Zr₃PN₆ (space group Cmc2₁) by DFT-r2SCAN -> plasma frequency 2.44 eV, rms Fermi velocity 4.93 ×10⁵ m/s, resistivity times mean free path 43.7 ×10⁻¹⁶ Ω m², lowest plasma frequency 0.52 eV, highest plasma frequency 4.17 eV, resistivity times mean free path along best axis 15.6 ×10⁻¹⁶ Ω m²
Ca₄Zn₃Si (space group Pmm2) by DFT-r2SCAN -> plasma frequency 3.20 eV, rms Fermi velocity 4.29 ×10⁵ m/s, resistivity times mean free path 22.3 ×10⁻¹⁶ Ω m², lowest plasma frequency 1.66 eV, highest plasma frequency 3.93 eV, resistivity times mean free path along best axis 15.4 ×10⁻¹⁶ Ω m²